Calculated properties

According to r2SCAN+D4, cobalt ditelluride(0001) (#164) (no spin) has an E_vac − EF of 5.07 eV.
According to r2SCAN+U, CuMnTeO4F2 (Pna21) has a calculated Eg^dir of 0.74 eV.
According to r2SCAN+rVV10, LaMg3InAs4 (P3m1) has a mass density of 4.47 g/cm³, an E_hull (compound itself excluded from the hull) of 19 meV per atom, a cohesive energy (E_coh) of 3.63 eV atom⁻¹ and a D(EF) of 0.02 per eV per atom.
At the DFT-r2SCAN level, Hf2Se3 (#70) shows an atomic volume of 22.5 Å^3/atom.
At the r2SCAN+U+rVV10 level, FeRhO2(SO4) (P1) shows a formation energy per atom of -1.36 eV atom⁻¹.
At the DFT-r2SCAN level, Hf2TiNbGa2 (P-3m1) shows a net magnetic moment μ of 0.00 μB/atom.
At the r2SCAN+U level, In2Fe4NaSbO12 (#53) shows a shear modulus of 71 GPa and an E-modulus of 187 GPa.
At the G0W0@r2SCAN level, ZrSeS (#11) (start: r²SCAN) shows a lowest direct r2SCAN+G0W0 bandgap of 1.75 eV and a direct QP gap minus fundamental QP gap (G_0W_0 from r2SCAN) of 0.20 eV.
At the r2SCAN+rVV10 level, BiCdLi(112) (#62) shows an E_surf of 0.47 J/m^2.
According to DFT-r2SCAN, PtNiY (#194) has a bulk modulus B of 124 GPa.
According to DFT-r2SCAN, YAuRu2O6 (P21/c) has an atomic volume of 12.3 Å^3/atom.
At the r2SCAN+DMFT at 600 K with a fixed double counting, paramagnetic level, GaBe5Fe5Si4 (#79) (double counting: fixed, bands: r2scan, kelvin: 600) shows a band gap of the paramagnetic state from DMFT of 0.0 eV, a ratio of the DMFT effective mass to the band mass of 1.10, a DMFT electronic specific heat coefficient per formula unit of 15.4 mJ/(mol K²), a long-lived local magnetic moment (DMFT) of 0.10 μ_B and a maximum instantaneous local moment along a single axis (DMFT) of 1.51 μ_B.